Ir₄Se₃SF₄ (R3m) | r²SCAN+D3(BJ) | effective mass of electrons 1.08 m_0
Mg₂HfGeSe₆ (R3) | LAK (remark: doubtful: it includes the strain energy of another functional's geometry) | formation energy from the elements -0.91 eV atom⁻¹
Zn2SSe (R3m), +1% biaxial strain in the (0001) plane | optB88-vdW | ΔE vs. the undeformed cell 1.512 meV per atom | average in-plane normal stress (+ tensile, − compressive) 1.236 GPa
Sr₃Lu₂Ag₂O₅Se₂ (I4/mmm) | r²SCAN+D3(BJ) | formation energy from the elements -2.61 eV atom⁻¹
KInMoWO₈ (P3m1) | r2SCAN | mass per unit volume 4.373 g/cm^3 | mean nearest-neighbour (NN) spacing 1.882 Å | a-axis length 5.844 Å | lattice parameter c 7.210 Å | mean bond length at the Mo site for 4-fold coordination 1.765 Å | mean bond length at the W site for 4-fold coordination 1.775 Å
copper phosphide (Cu₄P) (I4/m), on the lattice of Cu4As | PBEsol | DOS near EF (about ±0.2 eV) 0.319 states/eV per atom
silver scandium manganese chloride (AgScMnCl₆) (P312) | MACE-MPA-0 (machine-learned potential) | lowest zone-centre optic mode frequency (negative when imaginary) 12.38 cm-1
Hf-Pd-Pt compound Hf₂Pd₃Pt₃ (Fmmm) | PBEsol | bulk modulus B 231 GPa
Cd2OS (P3m1), at 0.5 GPa | r2SCAN | a-axis length 3.849 Å | lattice parameter c 6.345 Å | mass per unit volume 5.566 g/cm^3 | mean nearest-neighbour (NN) spacing 2.280 Å | shortest O–neighbor distance in the first coordination shell 2.179 Å | longest O bond length in the first coordination shell 2.290 Å
ZnAl2Se4 (P-42m) | PBEsol | average high-frequency dielectric constant 6.659 | polarization-averaged long-wavelength refractive index 2.580 | birefringence Δn (ne − no) 0.004
HfTiO₄ (hafnium titanate) (I4₁md), +1.2% uniaxial strain along [001] | LMBJ | calculated E_gap 3.55 eV; vs observed: HfTiO4 (orthorhombic, Pbcn): optical gap 3.42 eV (film, annealed, indirect allowed transition, XPS Hf:Ti 0.38:0.62, optical absorption)
gallium aluminum phosphide (GaAlP₂) (R3̄m) | LDA | V/N 20.2 Å³ per atom